rVV10 predicts that Rb2PbSb2 (#72) (remark: doubtful: it includes the strain energy of another functional's geometry) has a formation energy of -0.24 eV per atom.
PBEsol predicts that Fe5Pt4Co (P4/mmm) (remark: without LO-TO splitting) has a highest zone-center phonon of 266 cm⁻¹.
TPSSh gives Ga2B2P3Sb (#160) (+4.5% biaxial strain in the (0001) plane, other dimensions held) a theoretical smallest direct gap of 0.787 eV.
RPA@r²SCAN predicts that TiRuRhB (#216) has a formation energy of -0.35 eV per atom.
PBEsol predicts that Ca2Pt2In (Immm) has a density of states within about 0.2 eV of the Fermi level of 0.452 states/eV per atom, a shear modulus (Hill average) of 34.59 GPa, a Young's modulus (Hill average) of 91.26 GPa, a Poisson's ratio (Hill average) of 0.319, a longitudinal speed of sound in a polycrystal of 3.841 km/s and a transverse speed of sound in a polycrystal of 1.980 km/s.
r²SCAN+rVV10 gives litharge (PbO) (-2% uniaxial strain along [100]) an electron effective mass of 0.33 electron masses.
SCAN+rVV10 gives hexagonal CdTe (+4.5% shear strain between [0001] and [11-20]) an electron effective mass of 0.08 electron masses. When unstrained CdTe (zincblende, F-43m) is measured, the electron mass is 0.1 m_e (300 K).
PBEsol gives WTi2Al3 (#38) (+1.2% uniaxial strain along [001]) a density of states within about 0.2 eV of the Fermi level of 0.701 states/eV per atom, an energy relative to the unstrained cell of 0.870 meV/atom and a uniaxial stress, positive in tension of 1.527 GPa.
PBEsol gives Fe13Ga3 (#38) a density of states within about 0.4 eV of the Fermi level of 0.890 states/eV per atom, a spin polarisation near the Fermi level of -18.39 % and a largest spin moment on one atom of 2.365 μB.
rev-vdW-DF2 gives Mo2HfSe6 (#12) a volume of 22.1 Å³ per atom.
r²SCAN gives LuAg2 (#191) a volume of 20.9 Å³ per atom.
MACE-MPA-0 (machine-learned potential) predicts that HfFeAl5 (#123) has a shear modulus (Hill average) of 89.53 GPa, a Young's modulus (Hill average) of 221.2 GPa, an elastic constant C11 of 232.1 GPa, an elastic constant C12 of 69.60 GPa, an elastic constant C13 of 96.98 GPa and an elastic constant C33 of 271.4 GPa.
PBEsol gives ScRhPtSn (#119) (remark: doubtful: the average over energy may be far from the value at the Fermi level itself, and can even change the other way) a density of states within about 0.2 eV of the Fermi level of 0.374 states/eV per atom.
LDA predicts that L12 Ni3Sn (Pm-3m) (-2.4% uniaxial strain along [001]) (remark: doubtful: the average over energy may be far from the value at the Fermi level itself, and can even change the other way) has a density of states within about 0.2 eV of the Fermi level of 0.671 states/eV per atom.
rSCAN predicts that RuIrO4 (#65) (+3% uniaxial strain along [010]) has a theoretical band gap of 0.00 eV.
optB88-vdW gives Fe3PdNi12 (P4/mmm) a magnetic moment of 1.00 μB per atom.
M06-2X gives K2SI3Br3 (#42) (+0.8% biaxial strain in the (001) plane) a theoretical smallest direct gap of 3.898 eV.
MACE-MPA-0 (machine-learned potential) predicts that Co2Al (#194) has a formation energy of -0.23 eV per atom.
MACE-MPA-0 (machine-learned potential) predicts that TaNbFe4 (P-3m1) has a bulk modulus of 166 GPa.
PBEsol gives YbMn2Ga2 (#139) (remark: not the ground state) a density of 8.398 g/cm³, a mean distance to the nearest neighbour of 2.568 Å, a lattice constant a of 3.873 Å, a lattice constant c of 11.13 Å and a mean distance from the Ga site to its 5 nearest neighbours of 2.474 Å.
PBEsol predicts that Cd2GeSe4 (#40) (remark: doubtful: it relaxed to a cell whose proportions differ from the given one's by over 8%) has an energy relative to the I-4 order of 98.95 meV/atom.
PET-MAD-S 1.6 (machine-learned potential) predicts that Li2PbF6 (#150) has a shear modulus (Hill average) of 20.00 GPa, a Young's modulus (Hill average) of 51.87 GPa, an elastic constant C11 of 75.09 GPa, an elastic constant C12 of 34.00 GPa, an elastic constant C13 of 27.28 GPa and an elastic constant C33 of 60.21 GPa.
mTASK gives Fe2Pd9Cu (#123) a density of states within about 0.4 eV of the Fermi level of 0.652 states/eV per atom, a spin polarisation near the Fermi level of -36.83 % and a largest spin moment on one atom of 3.717 μB.
PBEsol gives Y2FeCoGe4 (#1) a volume of 17.3 Å³ per atom.